| Compound | Symmetry | System | Theory | Remark | Result |
|---|---|---|---|---|---|
| MoWS2Se2 | #187 | - | BEEF-vdW | - | V/N 21 Å³/atom |
| Sn6SiO8 | #216 | under an applied pressure of 7.5 GPa | HSE06 | - | computed Eg 1.4 eV |
| Sr4GeS5 | #79 | - | PBEsol | - | C13 16.47 GPa; C33 114.8 GPa; C44 17.89 GPa; Poisson's ratio (Voigt–Reuss–Hill average) 0.259; polycrystalline longitudinal sound velocity 4.858 km s⁻¹; isotropic aggregate VS 2.771 km s⁻¹ |
| Ga2AgAu2Y | #164 | - | MACE-MPA-0 (machine-learned potential) | without LO-TO splitting | highest Γ-point phonon frequency 167 cm-1 |
| AlSnNaF6 | #1 | - | PBEsol | - | isotropic aggregate VS 1.814 km s⁻¹; Debye temperature from elastic constants 246.8 K |
| IrZrLiSi | #216 | - | PET-MAD-S 1.6 (machine-learned potential) | without LO-TO splitting | highest Γ-point phonon frequency 380 cm-1 |
| ε1-copper germanide | - | (001) biaxial strain, ε∥ = +1.5%, ε⊥ = 0 | PET-OMat-S (machine-learned potential) | - | strain-induced change in total energy 4.466 meV atom⁻¹; average in-plane normal stress (+ tensile, − compressive) 3.567 GPa |
| Si2STe3 | #8 | - | rVV10 | doubtful: the gap is so narrow that the bands may be inverted | effective mass of electrons 0.46 m_0 |
| D022 vanadium trialuminide | #139 | strained +6.75% in shear between [100] and [001] | vdW-DF-cx | without LO-TO splitting | highest Γ-point phonon frequency 399 cm-1 |
| NiBaSi2 | #160 | - | HSE06 | - | electronic density of states near the Fermi level (within about 0.2 eV) 0.306 states/eV per atom; average vF 4.423 10⁵ m/s |
| VAg3Te4 | #215 | - | PBEsol | - | C44 6.49 GPa; Poisson's ratio (Voigt–Reuss–Hill average) 0.326; polycrystalline longitudinal sound velocity 2.345 km s⁻¹; isotropic aggregate VS 1.192 km s⁻¹; Debye temperature from elastic constants 126.9 K |
| BiEr2S2 | #139 | - | PBEsol | doubtful | lattice parameter along the a axis 4.559 Å; c 12.66 Å |
| AgLaBaS3 | #63 | - | OFR2 | - | effective mass of electrons 0.88 m_0 |
| A15 V3As | #223 | - | r²SCAN | - | ΔHf -0.5 eV per atom |
| Ta3ZrW2 | P4/mmm | - | rev-vdW-DF2 | - | computed Eg 0.0 eV |
| AuPbAs | P3m1 | - | PBEsol | - | bulk modulus B0 69 GPa |